[r2SCAN meta-GGA] amorphous InGaZnO₄ quenched at 270 K/ps, O atom (bonded to 2 Ga and 2 Zn; 3.54 Å from the defect) at an O vacancy holding one H (charge -1; as H on metal; the missing O was bonded to 1 In, 1 Ga and 1 Zn; nearest metals Zn at 1.6 Å, In at 2.0 Å, Ga at 2.5 Å, Zn at 3.1 Å and Zn at 3.5 Å) (remark: such values missed their lab check; a learned potential made the glass; it may ionize in a larger cell; metals trap two of the electrons, and in HSE06 such forms are almost never as stable as charge +1; includes a lasting rearrangement of the glass): NQCC C_Q for ¹⁷O = -2.47 MHz, quadrupole asymmetry parameter η = 0.86